First-principles data

## CoP$_{2}$O$_{7}$ (P$\bar{1}$, no. 2)
r²SCAN+U results
calculated band gap: 1.40 eV